First-principles data

At the DFT-HSE06 level, B_Zr in tetragonal zirconium silicate (ZrSiO₄) (space group I4₁/amd, no. 141) shows a nearest-neighbour B–O distance, charge state +3 of 1.38 Å, an off-center displacement of B (charge state +3) of 1.46 Å, a nearest-neighbour B–O distance, charge state +2 of 1.37 Å, an off-center displacement of B (charge state +2) of 1.49 Å, a nearest-neighbour B–O distance, charge state +1 of 1.38 Å and an off-center displacement of B (charge state +1) of 1.46 Å.